Simulation summary

- KSnSe2S (P-1): HSE (remark: doubtful: it includes the strain energy of another functional's geometry) energy of mixing from KSnS3 and KSnSe3 in the P-1 structure 10.19 meV/atom